Simulation summary

## Al2RuCu (Fm-3m)
r²SCAN+rVV10 results
DOS within ~0.2 eV of EF: 0.375 states/eV per atom
mean Fermi velocity ⟨vF⟩: 7.259 10⁵ m/s
direction-averaged Drude plasma frequency: 6.580 eV
direction-averaged ρλ: 8.925 10⁻¹⁶ Ω m²